formula & system & functional & minimum Mo-Rh distance [angstrom] & Bader charge of the Mo solute [e] & expansion normal to the boundary relative to the clean boundary [angstrom] \\
\hline
Mo in fcc Rh (at the Σ5 (001) twist GB) & on Rh sites, solute coverage 1.38 atoms/nm² & r2SCAN & 2.60 & 1.09 & 0.01 \\